First-principles data

LAK on r2SCAN geometries gives an H atom (neighbours Ga at 1.72 Å (which has 3 O), In at 1.96 Å (5 O); nearest O at 2.59 and 2.69 Å) at an O vacancy holding one H (charge -1; as H on metal; the missing O was bonded to 1 In and 2 Ga; nearest metals In at 1.9 Å, Ga at 2.0 Å, Ga at 2.8 Å, Ga at 3.5 Å and Ga at 3.6 Å) in amorphous In-Ga oxide (In:Ga = 1:5) (remark: such values missed their lab check, which had only other elements; a learned potential made the glass; it may ionize in a larger cell; metals trap two of the electrons, and in HSE06 such forms are almost never as stable as charge +1) a ²H NMR quadrupolar coupling parameter C_Q of 0.072 MHz and an EFG asymmetry parameter η of 0.09.

r2SCAN+rVV10 gives an Os adatom on Mo(110) a shortest distance to an Mo atom at the transition state of the lowest-barrier hop of 2.32 Å, a Δz from the clean surface's topmost atom, at the saddle point of the hop with the lowest activation energy of 1.79 Å, a Bader charge at the transition state for the most favourable hop of -0.74 e and a Hirshfeld spin moment (absolute value) of the diffusing adatom at the top of the lowest hopping barrier of 0.00 μ_B.

r2SCAN+rVV10//rev-vdW-DF2 predicts that ZrBr3* on Al-terminated D0₂₃ (tI16) ZrAl3(110) (remark: the same calculation in rev-vdW-DF2 missed its lab check on binding energies) has a Gibbs free energy change on adsorption (harmonic) at 200 °C and 10 Pa of -1.64 eV, a Gibbs free energy change on adsorption (harmonic) at 300 °C and 10 Pa of -1.36 eV and a Gibbs free energy change on adsorption (harmonic) at 400 °C and 10 Pa of -1.09 eV.

HSE06-D3(BJ)//r2SCAN+rVV10 gives the reaction Cu* + Cl* + Hacnac(g) → Cu vacancy + Cu(acnac)(g) + HCl(g) (acnac = 4-iminopent-2-en-2-olate) at a top Cu atom (originally bonded to 3 Cl) on CuCl (110) (1.60 nm² supercell) (remark: r2SCAN+rVV10 missed its lab check on which materials etch; the whole slab distorted, so it may not be the real surface) a total reaction energy per atom removed of 3.15 eV.